DFT results

Calculations on the reaction WBr5(g) + 5/4 CH3OH(g) → W(s) + 5/4 CO(g) + 5 HBr(g) with r2SCAN+rVV10//rev-vdW-DF2 (remark: this method missed its lab check, putting depositions too far uphill) yield a reaction energy (electronic) of 3.23 eV, a free energy of reaction, ΔG_r, at 200 °C and a partial pressure of 1 bar for each gas of 0.09 eV, a free energy of reaction, ΔG_r, at 300 °C and a partial pressure of 1 bar for each gas of -0.44 eV and a free energy of reaction, ΔG_r, at 400 °C and a partial pressure of 1 bar for each gas of -0.96 eV.